compound  space group  system  theory  remark  ΔE<sub>f</sub> [eV]
Hf-V-Pt compound Hf<sub>2</sub>V<sub>3</sub>Pt  R-3m  Va<sub>Pt</sub><sup>×</sup>, 24-atom supercell, referenced to the pure elements  rev-vdW-DF2  doubtful: it includes the strain energy of another functional's geometry  5.45
Fe-Co-Ni compound Fe<sub>2</sub>CoNi  Cm  Vac<sub>Fe</sub><sup>×</sup> (next to 9 Fe and 3 Ni), 36-atom supercell, referenced to the pure elements  PBEsol  -  1.69
B1 F1 S1  P2<sub>1</sub>/m  Vac<sub>B</sub><sup>×</sup>, 24-atom supercell, referenced to the pure elements  r²SCAN+D3(BJ)  -  4.20
gallium germanide Ga<sub>6</sub>Ge<sub>5</sub>  R-3c  Vac<sub>Ge</sub><sup>×</sup> (6-fold site), 44-atom supercell, Ga-rich conditions  r²SCAN  -  1.51
copper oxide Cu<sub>8</sub>O<sub>7</sub>  I-4m2  Vac<sub>Cu</sub><sup>×</sup> (3-fold site), 30-atom supercell, Cu-rich conditions  PET-OMat-S (machine-learned potential)  -  1.00
Ag3 Mn1 O8 P2  P-1  O<sub>i</sub><sup>×</sup>, 42-atom supercell, referenced to the pure elements  r²SCAN  -  1.83
ordered Sn<sub>0.25</sub>Ge<sub>0.75</sub>O<sub>2</sub>  P2/m  Vac<sub>O</sub><sup>×</sup> (site 4 of 4), 48-atom supercell, referenced to the pure elements  PBEsol  -  4.63
Zr-V-Ni compound ZrVNi  Amm2  Va<sub>Ni</sub><sup>×</sup> (next to 2 Ni, 4 V and 6 Zr), 36-atom supercell, referenced to the pure elements  r²SCAN  -  3.01
Nb-Pt-Au compound Nb<sub>2</sub>Pt<sub>9</sub>Au  P4/mmm  Vac<sub>Pt</sub><sup>×</sup> (site 4 of 4), 24-atom supercell, referenced to the pure elements  r²SCAN  -  1.44
zinc indium aluminum oxide Zn<sub>2</sub>In<sub>3</sub>AlO<sub>8</sub>  R-3m  Al<sub>Zn</sub><sup>×</sup>, 28-atom supercell, referenced to the pure elements  MACE-MPA-0+D3(BJ) (machine-learned potential)  -  -2.20
Ca1 H1 K3 O8 P2  C2/m  Vac<sub>Ca</sub><sup>×</sup>, 60-atom supercell, referenced to the pure elements  PET-OMat-S+D3(BJ) (machine-learned potential)  -  9.65
Cs2WClBr5  I4mm  neutral W interstitial, 36-atom cell, from the pure elements  PET-MAD-S 1.6 (machine-learned potential)  -  2.51